Ca3In3Sn2 in Cmcm
functional: GGA-PBEsol
lowest zone-center optical phonon frequency (negative if imaginary): 29.03 cm⁻¹

Ba3Ni2O6 in I4/mmm
functional: MACE-MPA-0 (machine-learned potential)
lowest zone-center optical phonon frequency (negative if imaginary): 65.88 cm⁻¹

Ca2Pd2Bi in C2/c
functional: GGA-PBEsol
lowest zone-center optical phonon frequency (negative if imaginary): 54.81 cm⁻¹

Te4VZr in P2/m
functional: rVV10
lowest zone-center optical phonon frequency (negative if imaginary): 71.62 cm⁻¹

ScSiZr in P4/nmm
functional: MACE-MPA-0 (machine-learned potential)
lowest zone-center optical phonon frequency (negative if imaginary): 110.9 cm⁻¹

Ag7Pt3 in Pmm2
functional: EAM (force field)
lowest zone-center optical phonon frequency (negative if imaginary): 30.44 cm⁻¹

Cu2FePt in I-4m2
functional: SevenNet-0 (machine-learned potential)
lowest zone-center optical phonon frequency (negative if imaginary): 114.6 cm⁻¹

Cu2NiSn4 in C2/m
functional: PET-OMat-S (machine-learned potential)
lowest zone-center optical phonon frequency (negative if imaginary): 51.97 cm⁻¹

CoCrP2 in Pmc21
functional: MACE-MPA-0 (machine-learned potential)
lowest zone-center optical phonon frequency (negative if imaginary): 128.4 cm⁻¹

Ga2OSc4 in I4/mmm
functional: GGA-PBEsol
lowest zone-center optical phonon frequency (negative if imaginary): 112.5 cm⁻¹

Cu2InSSe2 in Cc
functional: GGA-PBEsol
lowest zone-center optical phonon frequency (negative if imaginary): 50.60 cm⁻¹

Mg4PtPdGe2 in P-6m2
functional: PET-MAD-S 1.6 (machine-learned potential)
lowest zone-center optical phonon frequency (negative if imaginary): 70.31 cm⁻¹

AlCu2Y3 in P4/mmm
functional: SevenNet-0 (machine-learned potential)
lowest zone-center optical phonon frequency (negative if imaginary): 63.74 cm⁻¹

Co4Cu in I4/m
functional: GGA-PBEsol
lowest zone-center optical phonon frequency (negative if imaginary): 196.6 cm⁻¹

MnPd8 in I4/mmm
functional: GGA-PBEsol
lowest zone-center optical phonon frequency (negative if imaginary): 122.1 cm⁻¹

O6SnTa2 in C2/m
functional: GGA-PBEsol
lowest zone-center optical phonon frequency (negative if imaginary): -75.41 cm⁻¹

CuPdSc in Cmcm
functional: MACE-MPA-0 (machine-learned potential)
lowest zone-center optical phonon frequency (negative if imaginary): 49.58 cm⁻¹

FrK2NbO4 in I-42m
functional: GGA-PBEsol
lowest zone-center optical phonon frequency (negative if imaginary): 51.03 cm⁻¹
orientationally averaged electronic relative permittivity ε_r,∞: 2.958
directionally averaged long-wavelength refractive index: 1.720
birefringence Δn (n_e − n_o): -0.009

Se2TeY2 in Immm
functional: PET-OMat-S (machine-learned potential)
lowest zone-center optical phonon frequency (negative if imaginary): 37.73 cm⁻¹

NOTi4 in I41md
functional: SevenNet-0 (machine-learned potential)
lowest zone-center optical phonon frequency (negative if imaginary): -39.26 cm⁻¹

Ba2Mg3Pt2 in C2/m
functional: MACE-MPA-0 (machine-learned potential)
lowest zone-center optical phonon frequency (negative if imaginary): 49.59 cm⁻¹

AgCo2Cu in R3m
functional: EAM (force field)
lowest zone-center optical phonon frequency (negative if imaginary): 59.91 cm⁻¹

AgLaO in P4/nmm
functional: MACE-MPA-0 (machine-learned potential)
lowest zone-center optical phonon frequency (negative if imaginary): 50.10 cm⁻¹

Fe3Ni4 in Immm
functional: PET-OMat-S (machine-learned potential)
lowest zone-center optical phonon frequency (negative if imaginary): 81.06 cm⁻¹